First-principles data

With r2SCAN+rVV10 with HSE06 band edges, we obtain for N on Te's site in CaYCuTeSe2 (space group Cmcm) (in the growth that favours it most) a defect formation energy of the 0 charge state for EF at the valence band edge of 3.43 eV and a defect formation energy of the -1 charge state for EF at the valence band edge of 3.68 eV. With r2SCAN+rVV10 with HSE06 band edges, we obtain for F on Se's site in Zn4TeSe3 (space group P-43m) (in the growth that favours it most) a defect formation energy of the +1 charge state for EF at the valence band edge of 0.06 eV, a defect formation energy of the 0 charge state for EF at the valence band edge of 1.93 eV and a defect formation energy of the -1 charge state for EF at the valence band edge of 2.98 eV.